Simulation summary

formula  symmetry  system  method  N(E) within ~0.4 eV of E_F [states/eV per atom]
AgCu₄  I4/mmm, #139  nickel at the copper position (next to 12 Cu), substitution level 1/20  vdW-DF3-opt2  0.321